Simulation summary

* monoclinic hafnium dioxide, Cu on the Hf site, charge +1, spin 1, about C1 symmetry, nucleus: O with 1 Cu at 1.84 Å and 2 Hf at 2.32 to 2.41 Å, with the most spin: DD-PBE0 on HSE06 geometries (remark: a lower, rearranged state exists; the ground state is unsure) isotropic part of the ¹⁷O hyperfine tensor -30.1 MHz, electron–nuclear dipolar coupling constant T for ¹⁷O (A∥ = A_iso + 2T) -62.3 MHz, e²qQ/h for ¹⁷O -12.1 MHz, integrated spin magnetization in the atom's Voronoi volume 0.878 electrons
* α-quartz silicon dioxide, interstitial O next to H at an interstitial site, charge 0, spin 1/2, about C1 symmetry, nucleus: O with 2 Si at 1.64 to 1.68 Å, 2.08 Å from the atom with the most spin: HSE06 isotropic part of the ¹⁷O hyperfine tensor -30.1 MHz, electron–nuclear dipolar coupling constant T for ¹⁷O (A∥ = A_iso + 2T) -44.6 MHz, e²qQ/h for ¹⁷O 4.36 MHz, EFG asymmetry parameter η 0.86, integrated spin magnetization in the atom's Voronoi volume 0.247 electrons, N_s↑ − N_s↓ in the atom's PAW sphere 0.006 electrons